Crystal  Space group  Theory  Computed band-gap energy [eV]
AcN<sub>4</sub>NpSr  I4mm  r²SCAN  0.64
CrFe<sub>2</sub>K<sub>2</sub>Se<sub>4</sub>  C2/m  HSE  1.53